{"compound": "Ta diffusion along the Σ9 (221)[1-10] STGB in fcc Cu", "method": "r2SCAN meta-GGA", "remark": "this method missed its lab check", "segregation energy from its most stable site in bulk Cu (negative if bound) [eV]": -0.31}